DFT results

bare anatase TiO2(101), ordered monolayer of the thiol C6H5F9S (R-SH → RS* + H*, R = 1H,1H,2H,2H-perfluorohexyl, H* on a surface anion), 2.58 molecules per nm², 1 per cell by BEEF-vdW on rev-vdW-DF2 geometries (remark: not checked against measurements; protons moved, so the layer isn't quite the equation's product) -> average reaction energy per adsorbate (uncoated surface and gas as reference, negative = favourable) -1.05 eV